- amorphous HfO2 with 6.7 OH/nm², diethylzinc adsorbed on a full inhibitor layer of butanethiol (bound by BuSH + OH* → C4H9S* + H2O; 3.3 per nm²), less one molecule per cell,, 1.19 nm² cell: rev-vdW-DF2//r2SCAN+rVV10 (remark: not checked against measurements; one patch of a glass that a learned potential made) molecular adsorption energy (negative if bound) -0.55 eV
- pristine Ru(0001), reaction HfCp2Me2 → C12H15Hf* + H* (by C-H scission; HfCp2Me2 = bis(cyclopentadienyl)dimethylhafnium) at a full inhibitor layer of acetylacetone (enol) (bound by Hacac → C5H7O2* + ½ H2; 2.5 per nm²), less one molecule per cell,, 1.57 nm² cell, gas at 10 Pa: transition-state theory on optB88-vdW//r2SCAN+rVV10 (remark: not checked against measurements; assumes that the H is carried off; with estimated vibrations) log10 of the net rate per site in s⁻¹, ignoring competing reactions (150 °C) 0.6, log10 of the net rate per site in s⁻¹, ignoring competing reactions (250 °C) 0.0, log10 of the net rate per site in s⁻¹, ignoring competing reactions (350 °C) -0.6
- TiN(100) (clean surface), reaction C8H18O3P* + H2 → OctPO3H2 + H* at a full inhibitor layer of octylphosphonic acid (bound by OctPO3H2 → PC8H18O3* + ½ H2; 5.0 per nm²), 1.78 nm² cell, gas at 10 Pa: transition-state theory on r2SCAN+rVV10 (remark: this method missed its lab check on layers' densities and losses) Arrhenius activation energy of desorption of the gaseous product (250 °C) 3.26 eV, log10 of the prefactor of desorption of the gaseous product in s⁻¹ (250 °C) 23.6, log10 of the rate constant of desorption of the gaseous product in s⁻¹ (250 °C) -7.8
- pristine Cu(111), bis(ethylcyclopentadienyl)ruthenium adsorbed on a full inhibitor layer of thiophene (bound by thiophene → C4H3S* + ½ H2; 4.7 per nm²), less one molecule per cell,, 1.48 nm² cell: r2SCAN+rVV10 (remark: not checked against measurements) molecular adsorption energy (negative if bound) -0.95 eV
- pristine Mo(110), reaction [C7H5O2]* + MoO2Cl2 → Cl* + [C7H5O2]MoO2Cl* at a full inhibitor layer of benzoic acid (bound by PhCOOH → C7H5O2* + ½ H2; 2.0 per nm²), 1.54 nm² cell, gas at 10 Pa: transition-state theory on optB88-vdW//r2SCAN+rVV10 (remark: not checked against measurements; a lower path may exist; from a constrained structure, not a true saddle; the top may be a constrained point on the way into the layer; with estimated vibrations) Arrhenius activation energy of the reaction from the adsorbed state (400 °C) 1.32 eV, log10 of the rate constant of the reaction from the adsorbed state in s⁻¹ (400 °C) 3.3, log10 of the reverse rate constant in s⁻¹ (400 °C) 9.8, log10 of the forward rate per site in s⁻¹, ignoring the reverse reaction (400 °C) 2.6
- Si0.5Ge0.5(100)-(2×1), with one H on each dimer atom, bis(cyclopentadienyl)ruthenium adsorbed, 1.22 nm² cell: transition-state theory on optB88-vdW//r2SCAN+rVV10 (remark: not checked against measurements; one random arrangement of the alloy) Arrhenius activation energy of molecular desorption (250 °C) 0.59 eV, log10 of the rate constant of molecular desorption in s⁻¹ (150 °C) 9.2, log10 of the rate constant of molecular desorption in s⁻¹ (250 °C) 10.6, log10 of the rate constant of molecular desorption in s⁻¹ (350 °C) 11.5, log10 of the rate constant of molecular desorption in s⁻¹ (450 °C) 12.1
- amorphous SiO2 with 4.1 OH/nm², reaction O-H* + Si(nBu)(OH)3 → O-Si(nBu)(OH)2* + H2O (Si(nBu)(OH)3 = butyltrihydroxysilane), 1.45 nm² cell, gas at 10 Pa: transition-state theory on rev-vdW-DF2//r2SCAN+rVV10 (remark: this method missed its lab check on sticking probabilities; one patch of a glass that a learned potential made; the slab has a lower form; with estimated vibrations) Arrhenius activation energy of the reaction from the adsorbed state (250 °C) 1.14 eV, log10 of the reverse rate constant in s⁻¹ (250 °C) -1.9, log10 of the reaction probability per collision (250 °C) -7.5
- Si(100)-(2×1) surface with one OH and one H per dimer and all OH groups aligned on one side of the row, reaction O-H* + HfCl4 → O-HfCl3* + HCl at a full inhibitor layer of (dimethylamino)trimethylsilane (bound by SiMe3(NMe2) + H* → SiC3H9* + C2H7N; 3.4 per nm²), less one molecule per cell,, 1.18 nm² cell, gas at 10 Pa: transition-state theory on optB88-vdW//r2SCAN+rVV10 (remark: not checked against measurements; from a constrained structure, not a true saddle; with estimated vibrations) Arrhenius activation energy of the reaction from the adsorbed state (250 °C) 0.99 eV, log10 of the rate constant of the reaction from the adsorbed state in s⁻¹ (250 °C) 3.6, log10 of the reaction probability per collision (250 °C) -4.3